Simulation summary

Si(111), with one Cl on each top Si atom, surface Si atom (bonded to 4 Si; 2.8 Å below the surface's top heavy atom; one of 9 alike) | PBEsol ΔSCF on r2SCAN+rVV10 geometries | Si 2p3/2 BE (vs. E_vac, one-point calibration to experiment) 104.98 eV | E_B(Si 2p3/2) − E_B(substrate Si 2p3/2) -0.16 eV
bare NiSi(010), in the setting Pnma, whose b is the shortest axis, surface Si atom (bonded to 4 Ni and Si, and to F of the adsorbate; 0.1 Å above the adsorbate-free surface's top heavy atom) beside reacted BF3 (split into BF2 (on Si) and F (on Si)), coverage 0.89 per nm² | r2SCAN ΔSCF on r2SCAN+rVV10 geometries (remark: its lab check passed, but had no case like this; the thin slab distorts; the surface is metastable, as it has a lower form; other products may be lower) | Si 2p3/2 BE (vs. E_F, one-point calibration to experiment) 100.04 eV | E_B(Si 2p3/2) − E_B(substrate Si 2p3/2) 0.47 eV | initial-state contribution to the Si 2p3/2 core-level shift relative to the substrate peak 0.18 eV | Si 2p3/2 final-state shift vs. the substrate line 0.29 eV
clean Si-Co-Si trilayer-terminated CoSi2(111), surface Si atom (bonded to 4 Co and 2 Si, and to O of the adsorbate; 1.3 Å below the adsorbate-free surface's top heavy atom; one of 2 alike) beside reacted O2 (split into 2 × O (on Si)), 0.91 nm⁻² coverage | r2SCAN ΔSCF on r2SCAN+rVV10 geometries (remark: its lab check passed, but had no case like this; other products may be lower) | Si 2p3/2 BE (vs. E_F, one-point calibration to experiment) 100.10 eV | E_B(Si 2p3/2) − E_B(substrate Si 2p3/2) 0.71 eV | initial-state contribution to the Si 2p3/2 core-level shift relative to the substrate peak 0.51 eV | Si 2p3/2 final-state shift vs. the substrate line 0.20 eV
OH-terminated α-cristobalite SiO2(101) bearing 4.9 single Si–OH groups per square nanometer, Si atom (in a molecule with no bond to the surface; bonded to N and 3 C; one of 2 alike) of intact adsorbed SiMe3(NHSiMe3), 0.61 nm⁻² coverage | PBEsol ΔSCF on r2SCAN+rVV10 geometries (remark: its lab check passed, but had no case like this) | Si 2p3/2 core ionization energy (relative to the vacuum level of the surface with no adsorbate, calibrated using one experimental peak) 105.94 eV | E_B(Si 2p3/2) − E_B(substrate Si 2p3/2) -2.47 eV
adsorbate-free β-Si3N4(0001) | r2SCAN ΔSCF on r2SCAN+rVV10 geometries (remark: its lab check passed, but had no case like this; the surface is metastable, as it has a lower form) | Si 2p3/2 core-electron binding energy (CEBE) in the slab interior at ~3 Å depth, referred to vacuum and anchored to one measured line 106.81 eV | N 1s core-electron binding energy (CEBE) in the slab interior at ~3 Å depth, referred to vacuum and anchored to one measured line 402.64 eV